Compound, Case, Functional, Remark, Result
"Si(100)-(2×1), with one H on each dimer atom", "surface Si atom (bonded to 3 Si, and to Ni of the adsorbate; 0.1 Å below the adsorbate-free surface's top heavy atom) beside the adsorbed product of the step Si-H* + Ni(acac)2 → Si-Ni(acac)* + Hacac, coverage 0.85 per nm²", PBEsol ΔSCF on r²SCAN+rVV10 geometries, "its lab check passed, but had no case like this; the product may have lower forms", "Si 2p3/2 core ionization energy (relative to the vacuum level of the surface with no adsorbate, calibrated using one experimental peak) 103.95 eV; XPS chemical shift of Si 2p3/2 from the substrate component -0.04 eV"
"hydroxylated monoclinic HfO2(-111), with 2.3 terminal OH and 2.3 bridging OH per nm²", "Si atom (bonded to C and 3 Cl, and to O of the surface) of intact adsorbed SiMeCl3, coverage 0.76 per nm²", PBEsol ΔSCF on r²SCAN+rVV10 geometries, "its lab check passed, but had no case like this; at best metastable, as a reacted form is lower", "Si 2p3/2 core ionization energy (relative to the vacuum level of the surface with no adsorbate, calibrated using one experimental peak) 107.94 eV"
bare C54-TiSi2(001), "surface Si atom (bonded to 2 Si and 4 Ti, and to C of the adsorbate; 0.1 Å below the adsorbate-free surface's top heavy atom) beside intact adsorbed CH2, coverage 0.64 per nm²", RPBE ΔSCF on r²SCAN+rVV10 geometries, "its lab check passed, but had no case like this; the thin slab distorts; the surface is metastable, as it has a lower form", "E_B(Si 2p3/2) (E_F = 0, calibrated to one experimental line) 99.50 eV; XPS chemical shift of Si 2p3/2 from the substrate component 0.42 eV"
β-Si₃N₄(0001) termination carrying 6.0 NH₂ + 6.0 NH per nm², "Si atom (in Cl5H5HfN3Si2; bonded to 3 Cl and Si) of the adsorbed product of the step Hf-N-H* + Si2Cl6 → Hf-N-Si(SiCl3)Cl2* + HCl (earlier: HfCl4 binds at N-H and loses Cl as HCl, then NH3 replaces the grafted group's Cl with NH2, releasing HCl (three times); SiCl3 = trichlorosilyl), adsorbate coverage of 0.67 per nm²", r²SCAN ΔSCF on r²SCAN+rVV10 geometries, "its lab check passed, but had no case like this; the product may have lower forms", "Si 2p3/2 core ionization energy (relative to the vacuum level of the surface with no adsorbate, calibrated using one experimental peak) 105.93 eV; XPS chemical shift of Si 2p3/2 from the substrate component 1.26 eV; Si 2p3/2 CLS in the initial-state approximation, relative to the substrate peak 1.31 eV; final-state (screening) contribution to the Si 2p3/2 binding energy shift from the substrate line -0.05 eV"
"Si0.5Ge0.5(100), with OH on each dimer's Si and H on its Ge, on alternate sides of the row", "surface Si atom (bonded to O and 2 Si, and to F of the adsorbate; 1.6 Å below the adsorbate-free surface's top heavy atom) beside reacted MoF6 (split into F5Mo (on Ge) and F (on Si)), coverage 0.82 per nm²", PBEsol ΔSCF on r²SCAN+rVV10 geometries, "its lab check passed, but had no case like this; one random arrangement of the alloy; other products may be lower", "Si 2p3/2 core ionization energy (relative to the vacuum level of the surface with no adsorbate, calibrated using one experimental peak) 105.46 eV; XPS chemical shift of Si 2p3/2 from the substrate component 1.70 eV"
(101) surface of α-cristobalite SiO₂ with a single-silanol density of 4.9 nm⁻², "Si atom (in C3H9ClSbSeSi; bonded to 3 C and Se) of the adsorbed product of the step O-SbCl2* + Se(SiMe3)2 → O-SbCl(Se(SiMe3))* + SiMe3Cl (earlier: SbCl3 binds at O-H and loses Cl as HCl), adsorbate coverage of 0.61 per nm²", HSE06 ΔSCF on r²SCAN+rVV10 geometries, "its lab check passed, but had no case like this; the product may have lower forms; less sure, as electrons probably drifted into a level that the hole pulls down", "Si 2p3/2 core ionization energy (relative to the vacuum level of the surface with no adsorbate, calibrated using one experimental peak) 105.95 eV; XPS chemical shift of Si 2p3/2 from the substrate component -2.74 eV"
bare r-SnO₂(110) (rutile phase), "Si atom (in C3H9Si; bonded to 3 C, and to O of the surface) of reacted SiMe3Cl (split into C3H9Si (on O) and Cl (on Sn)), adsorbate coverage of 0.78 per nm²", HSE06 ΔSCF on r²SCAN+rVV10 geometries, "its lab check passed, but had no case like this; other products may be lower", "Si 2p3/2 core ionization energy (relative to the vacuum level of the surface with no adsorbate, calibrated using one experimental peak) 106.73 eV"
Ru(0001) with one hcp-bound O atom per four top-layer Ru atoms (2×2 periodicity), "Si atom (bonded to O and 3 C) of intact adsorbed SiMe3(OH), adsorbate coverage of 0.99 per nm²", r²SCAN ΔSCF on r²SCAN+rVV10 geometries, "its lab check passed, but had no case like this; the hole is probably overscreened in this small cell", "E_B(Si 2p3/2) (E_F = 0, calibrated to one experimental line) 101.11 eV"
"Al₂O₃(11̄02) (α phase, hydroxylated, terminal OH: 4.1 nm⁻², bridging OH: 4.1 nm⁻²)", "Si atom (in Cl3Si; bonded to 3 Cl, and to O of the surface) of reacted SiCl4 (split into Cl3Si (on O) and Cl (on Al)), adsorbate coverage of 0.82 per nm²", HSE06 ΔSCF on r²SCAN+rVV10 geometries, "its lab check passed, but had no case like this; other products may be lower", "Si 2p3/2 core ionization energy (relative to the vacuum level of the surface with no adsorbate, calibrated using one experimental peak) 109.54 eV"
"hydroxylated anatase TiO2(001), with 4.7 terminal OH per nm²", "Si atom (bonded to H and 3 Cl, and to O of the surface) of intact adsorbed SiHCl3, coverage 0.78 per nm²", HSE06 ΔSCF on r²SCAN+rVV10 geometries, "its lab check passed, but had no case like this; the real surface's full reconstruction is left out", "Si 2p3/2 core ionization energy (relative to the vacuum level of the surface with no adsorbate, calibrated using one experimental peak) 108.25 eV"
"AlN(101̄0) with coadsorbed NH₂ and H, one on each first-layer Al and N atom, respectively", "Si atom (in SiH3; bonded to 3 H, and to N of the surface) of the adsorbed product of the step N-H* + SiH3(NiPr2) → N-SiH3* + HNiPr2, adsorbate coverage of 1.08 per nm²", HSE06 ΔSCF on r²SCAN+rVV10 geometries, "its lab check passed, but had no case like this; the product may have lower forms", "Si 2p3/2 core ionization energy (relative to the vacuum level of the surface with no adsorbate, calibrated using one experimental peak) 105.13 eV"
"bare NiSi(010), in the setting Pnma, whose b is the shortest axis", "Si atom (bonded to 2 H, and to 2 Ni and Si of the surface) of intact adsorbed SiH2, coverage 0.89 per nm²", RPBE ΔSCF on r²SCAN+rVV10 geometries, "its lab check passed, but had no case like this; the thin slab distorts; the surface is metastable, as it has a lower form; at best metastable, as a reacted form is lower; a bond of the surface opens", "E_B(Si 2p3/2) (E_F = 0, calibrated to one experimental line) 99.36 eV; XPS chemical shift of Si 2p3/2 from the substrate component -0.31 eV"